Calculated properties

| crystal | space group | theory | volume after relaxation with a machine learning potential [Å³/atom] | formation energy from a machine learning potential at its own optimized geometries [eV per atom] | ΔE_MLIP vs. competing phases (all phases MLIP-relaxed) [meV per atom] |
|---|---|---|---|---|---|
| hexagonal Sc2BBr | P63/mmc | the learned potential PET-MAD, at its own relaxed structure and not DFT's | 18.80 | -1.005 | 59 |